DFT results

hydroxylated α-cristobalite SiO2(101) (single silanols, 4.9 OH/nm²), reaction O-SiH2(NEt2)* + NH2 → O-SiH(NEt2)* + NH3 (hydrogen abstraction by a radical; following O-H* + SiH2(NEt2)2 → O-SiH2(NEt2)* + HNEt2; the grafted Si is bonded to one O of the surface), 1.63 nm² cell by transition-state theory on RPBE//r2SCAN+rVV10 (remark: not checked against measurements; depends by tenths of an eV on whether the radical is hydrogen-bonded; depends on whether the radical takes a hydrogen bond) => common logarithm of the reaction rate in s⁻¹ per open site under 1 Torr of reactant gas at 100 °C 2.5, common logarithm of the reaction rate in s⁻¹ per open site under 1 Torr of reactant gas at 200 °C 2.4, common logarithm of the reaction rate in s⁻¹ per open site under 1 Torr of reactant gas at 300 °C 2.4, common logarithm of the reaction rate in s⁻¹ per open site under 1 Torr of reactant gas at 400 °C 2.4
Si(100)-(2×1), with one NH2 and one H on each dimer, and every NH2 on the same side of the row, etch step (*Si)2(*SiH)Si(NH2) + H2O(g) → (*Si)2(*SiH)Si(OH) + NH3(g) (H2O replacing NH2), 1.18 nm² cell by transition-state theory on HSE06-D3(BJ)//r2SCAN+rVV10 (remark: r2SCAN+rVV10 missed its lab check on barriers) => log10 of the elementary-step rate per free surface site in s⁻¹ from the gas at p = 1 Torr and T = 25 °C -7.6, log10 of the elementary-step rate per free surface site in s⁻¹ from the gas at p = 1 Torr and T = 250 °C -3.8, log10 of the elementary-step rate per free surface site in s⁻¹ from the gas at p = 1 Torr and T = 600 °C -1.7, log₁₀ of the surface reaction rate constant k (s⁻¹) from the adsorbed state at 25 °C -5.3, log₁₀ of the surface reaction rate constant k (s⁻¹) from the adsorbed state at 250 °C 1.7, log₁₀ of the surface reaction rate constant k (s⁻¹) from the adsorbed state at 600 °C 5.4